- SrCa2GeN (space group P4/mmm): r2SCAN meta-GGA interband part of Im ε(ω) at a photon energy of 3 eV 5.5, interband part of Im ε(ω) at a photon energy of 5 eV 5.5
- CoSeS (space group P2_13): r2SCAN meta-GGA J_s 0.25 T, Fermi-level spin polarization 100 %
- Fe2Rh6Ir (space group C2/m): r2SCAN meta-GGA d ln μ/d ln V of the magnetic moment μ 1.30, hydrostatic bulk modulus 250 GPa
- VMnRuRh (space group F-43m): r2SCAN meta-GGA minimum manganese–rhodium bond distance d_min 2.61 Å, minimum vanadium–ruthenium bond distance d_min 2.61 Å
- BaLaCuSe3 (space group Pnma): r2SCAN+rVV10 minimum copper–selenium bond distance d_min 2.43 Å, minimum lanthanum–selenium bond distance d_min 3.03 Å, minimum barium–selenium bond distance d_min 3.26 Å
- Y3AuO (space group Cmcm): r2SCAN meta-GGA minimum yttrium–oxygen bond distance d_min 2.47 Å, minimum yttrium–gold bond distance d_min 2.97 Å
- MgVPt2 (space group P4/mmm): r2SCAN meta-GGA lightness in the CIE L*a*b* color space 82, CIELAB a* -2, CIE 1976 b* coordinate 2, C* (CIELAB color) 3
- La5Sn2Se2 (space group Cmce): r2SCAN+rVV10 per-atom electron population of the occupied Sn(5p) states 2.8, normalized first moment of the occupied Sn 5p projected density of states about E_F -1.99 eV, per-atom electron population of the occupied Se(4p) states 4.5, normalized first moment of the occupied Se 4p projected density of states about E_F -4.31 eV
- Ti3Sn7O20 (space group Cmmm): r2SCAN meta-GGA B_0 216 GPa
- MnRh2As (space group Immm): r2SCAN meta-GGA minimum rhodium–arsenic bond distance d_min 2.49 Å, minimum manganese–rhodium bond distance d_min 2.64 Å
- Ti2Co2CuAl5 (space group P4/mbm): r2SCAN meta-GGA formation energy from the elements -0.37 eV per atom
- MgAu2Zn2 (space group I4/mmm): r2SCAN meta-GGA unscreened Drude plasma energy 6.89 eV, unscreened plasma energy (minimum over polarisation directions) 6.68 eV, energy of the lowest plasmon mode 9.07 eV, plasmonic figure of merit −ε′/ε″ at 633 nm 1.5, α_s (opaque sample) 23 %, T_vis of a 10 nm film 28 %
- Ta2Pd9Sn (space group P4/mmm): r2SCAN meta-GGA ⟨ε_2^inter⟩ (800–2500 nm) 32
- ScTi3Ni4 (space group R-3m): r2SCAN meta-GGA zz component of the Sc electric-field-gradient tensor in its principal axis system -2.59 ×10²¹ V/m², EFG asymmetry (Sc) 0.00, absolute value of the nuclear quadrupole coupling constant of scandium 13.8 MHz, highest zero-field quadrupole resonance frequency of the Sc nuclei 2.96 MHz
- MgIrZn4 (space group P6/mmm): r2SCAN meta-GGA plasma frequency 5.96 eV, square root of the mean-square Fermi velocity 9.37 ×10⁵ m/s, ρλ 13.1 ×10⁻¹⁶ Ω m², minimum unscreened plasma frequency 4.76 eV, ω_p,max 6.48 eV, figure of merit ρλ along the optimal transport axis 11.0 ×10⁻¹⁶ Ω m²
- Li2SbBS4 (space group Pmn21): r2SCAN meta-GGA formation energy from the elements -0.80 eV per atom
- Cs2PaNpSe6 (space group Fm-3m): r2SCAN+rVV10 per-atom electron population of the occupied Np(5f) states 4.0, normalized first moment of the occupied Np 5f projected density of states about E_F -0.98 eV, per-atom electron population of the occupied Se(4p) states 4.4, normalized first moment of the occupied Se 4p projected density of states about E_F -1.77 eV
- K2Fe4Cm2O11 (space group Cmmm): r2SCAN+U total magnetic moment 0.00 μB per formula unit
- RbV3O6(SeO3)2 (space group P6_3): r2SCAN meta-GGA zz component of the Rb electric-field-gradient tensor in its principal axis system 0.105 ×10²¹ V/m², EFG asymmetry (Rb) 0.00, absolute value of the nuclear quadrupole coupling constant of rubidium 0.338 MHz, highest zero-field quadrupole resonance frequency of the Rb nuclei 0.169 MHz, zz component of the V electric-field-gradient tensor in its principal axis system -6.25 ×10²¹ V/m², EFG asymmetry (V) 0.65
- CuFeCrO4 (space group P4_122): r2SCAN+U zz component of the Cu electric-field-gradient tensor in its principal axis system -21.5 ×10²¹ V/m², EFG asymmetry (Cu) 0.29, absolute value of the nuclear quadrupole coupling constant of copper 114 MHz, highest zero-field quadrupole resonance frequency of the Cu nuclei 57.9 MHz, zz component of the Fe electric-field-gradient tensor in its principal axis system 2.81 ×10²¹ V/m², EFG asymmetry (Fe) 0.35
- C13H16O (space group Cc): r2SCAN+rVV10 shifted to the HSE06 gap E_onset (direct absorption, α = 1/μm) 5.26 eV, theoretical E_onset − E_g 0.24 eV, E_onset (direct absorption, α = 10/μm) 5.31 eV, direct absorption coefficient at 589 nm 0.00 per μm, ideal solar cell efficiency η (thickness L = 0.5 μm, direct absorption) 0.0 %
- CsNaMnCl4 (space group P2_1/m): r2SCAN+U+rVV10 absolute value of the nuclear quadrupole coupling constant of sodium 1.75 MHz, highest zero-field quadrupole resonance frequency of the Na nuclei 0.902 MHz, zz component of the Mn electric-field-gradient tensor in its principal axis system 2.08 ×10²¹ V/m², EFG asymmetry (Mn) 0.57, absolute value of the nuclear quadrupole coupling constant of manganese 16.6 MHz, highest zero-field quadrupole resonance frequency of the Mn nuclei 4.71 MHz
- Hf2Pd2AlSb (space group I-42d): r2SCAN meta-GGA energy separation ΔE to the next valence band 0.00 eV
- KB6 (space group Pm-3m): r2SCAN meta-GGA lightness in the CIE L*a*b* color space 45, CIELAB a* 70, CIE 1976 b* coordinate 15, C* (CIELAB color) 71